wurtzite gallium nitride (space group P63mc), defect pair of an interstitial fluorine atom and an interstitial fluorine atom (F_i–F_i), charge -2, atom: Ga with 2 F at 1.91 Å and 3 N at 1.96 to 1.97 Å, 1.9 Å from the defect by DFT-r2SCAN => Bader charge of Ga (ground state) 1.76 e, change in the Bader charge of Ga (from the perfect crystal) 0.15 e
β-Ga2O3 (space group C2/m), vacancy of Ga, charge -3, on the Ga site with 4 O at 1.84 to 1.87 Å by DFT-r2SCAN => Bader charge of Ga (one atom 0.0 Å from the defect's centre) 1.97 e, Bader charge of O (mean over 2 atoms 1.9 Å from the defect's centre) -1.29 e, Bader charge of O (mean over 4 atoms 2.0 Å from the defect's centre) -1.29 e, Bader charge of Ga (mean over 4 atoms 2.8 Å from the defect's centre) 1.96 e, Bader charge of Ga (mean over 3 atoms 3.4 Å from the defect's centre) 1.90 e, Bader charge of O (mean over 2 atoms 3.8 Å from the defect's centre) -1.27 e
cubic gallium arsenide, fluorine substituting for arsenic (F_As), charge +2, atom: Ga with 1 F at 2.06 Å and 3 As at 2.42 to 2.49 Å, 2.1 Å from the defect by DFT-r2SCAN => Bader charge of Ga (ground state) 0.87 e, change in the Bader charge of Ga (from the perfect crystal) 0.20 e
IGZO (space group P2/m), defect pair of magnesium substituting for zinc and a gallium-on-zinc antisite (Mg_Zn–Ga_Zn), row-ordered Ga/Zn, charge state +1 by DFT-r2SCAN => Bader charge of Ga (one atom 2.8 Å from the defect's centre) 1.91 e, Bader charge of O (one atom 3.4 Å from the defect's centre) -1.31 e, Bader charge of O (one atom 3.5 Å from the defect's centre, the lower in value of 2 sorts there) -1.37 e, Bader charge of O (one atom 3.5 Å from the defect's centre, the higher in value of 2 sorts there) -1.30 e, Bader charge of Zn (mean over 2 atoms 3.6 Å from the defect's centre) 1.33 e, Bader charge of Ga (mean over 2 atoms 4.3 Å from the defect's centre) 1.92 e